{"formula": "AlGa2InO6", "sg": "R3, no. 146", "xc": "vdW-DF-cx", "remark": "doubtful: it includes the strain energy of another functional's geometry", "alloy formation enthalpy from the R3 parent compounds Ga3AlO6 and In3AlO6 [meV per atom]": 18.01}